{"formula": "hexagonal ZnTe", "sg": "P6222, no. 180", "xc": "HSE06@PBE", "calculated Eg^dir [eV]": 1.280, "experiment": "ZnTe (F-43m): band gap = 2.3 eV (300 K)"}
{"formula": "Pd2Ni2GeSi3", "sg": "Pm", "case": "+1.5% biaxial strain in the (010) plane, other dimensions held", "xc": "DFT-LDA", "average DOS within approximately ±0.2 eV of the Fermi level [states/eV per atom]": 0.264, "elastic strain energy [meV atom⁻¹]": 6.925, "mean in-plane normal stress in the tension-positive convention [GPa]": 5.336}
{"formula": "rhombohedral Zr2Ti3N5", "sg": "R-3m, no. 166", "xc": "DFT (PBE)", "average DOS within approximately ±0.2 eV of the Fermi level [states/eV per atom]": 0.419}
{"formula": "hexagonal HgZnS2", "sg": "P63mc, no. 186", "xc": "Stillinger-Weber (force field)", "volume per atom [Å^3/atom]": 22.3}